reaction tmm* + O* → CH2C(CH)CH2* + OH* on Ru(10-11), tmm: trimethylenemethane
functional: r²SCAN+rVV10//rev-vdW-DF2
remark: the same calculation in rev-vdW-DF2 missed its lab check
activation barrier from the separately adsorbed reactants: 1.50 eV

*Mo(CH2CHCHCH2) + *O → *Mo(CH2CHCCH2) + *OH on Mo(110)
functional: rev-vdW-DF2
remark: this method missed its lab check
activation barrier from the separately adsorbed reactants: 1.78 eV